Simulation summary

According to rev-vdW-DF2, cyclo[C(CH3)(SiH)CHCHCHCH]* → (MeCp)* + SiH* on the Si-terminated ZrSi2(021) surface (axes c < a < b) has a C-Si distance in the transition state (breaking bond) of 2.30 Å, a magnitude of the transition state's imaginary frequency (rigid slab) of 129 cm-1, a net Bader charge on the adsorbate in the transition state of -0.51 e and a zero-point correction to the forward barrier of -0.04 eV.